Simulation summary

| compound | system | theory | remark | base-10 logarithm of the per-site net rate in s⁻¹ at 250 °C, assuming no competing reactions | base-10 logarithm of the per-site net rate in s⁻¹ at 400 °C, assuming no competing reactions | base-10 logarithm of the per-site net rate in s⁻¹ at 550 °C, assuming no competing reactions |
|---|---|---|---|---|---|---|
| amorphous SiO2 with 4.1 OH per nm² | reaction O-H* + MoCl5 → O-MoCl4* + HCl at a full inhibitor layer of (dimethylamino)dimethyl(3,3,3-trifluoropropyl)silane (bound by SiMe2(C2H4CF3)(NMe2) + H* → SiC5H10F3* + C2H7N; 2.1 per nm²), less one molecule per cell,, 1.45 nm² cell, gas at 10 Pa | transition-state theory on optB88-vdW//r2SCAN+rVV10 | not checked against measurements; one patch of a glass that a learned potential made; the slab has a lower form; with estimated vibrations | 1.5 | 1.0 | 0.7 |